Simulation summary

At the SCAN+rVV10 level, a substitutional Si impurity at the Al site (SiAl) in LiZn$_2$AlO$_4$ (#121) (1-in-5 replacement) (remark: doubtful: it includes the strain energy of another functional's geometry) shows a ΔE$_{sub}$ of 1.75 eV.
According to PET-OMat-S (machine-learned potential), a substitutional Cu impurity at the Pd site (CuPd) (site 4 of 4) in TaPd$_3$ (#11) (1-in-24 replacement) has a ΔE$_{sub}$ of 0.79 eV.